We ran r²SCAN on r²SCAN+rVV10 geometries on one triplet O2 molecule in amorphous-phase Y2O3 (lowest-energy solute site in one amorphous cell, centred 2.32 Å from the nearest atom of the solute-free host, minimum solute–host separation r(O–O) = 2.40 Å) (remark: not checked against measurements; a learned potential made the glass; bonds of the glass change; the search can miss sites where the gas takes an electron or reacts; the gas is partly an ion, which semilocal DFT favours; some of the gas's spin passes to the glass) and found that its ΔE_sol (free gas → dissolved state, negative if exothermic) is 0.90 eV. We ran PBEsol on HSE06 geometries on substitutional tungsten on the hafnium site next to substitutional barium on the hafnium site in monoclinic HfO2 (P21/c) (charge -2, spin 1, about C1 symmetry, nucleus: Hf with 7 O at 1.93 to 2.48 Å, 3.53 Å from the atom with the most spin) and found that its Voronoi atomic spin population ρ is 0.027 electrons.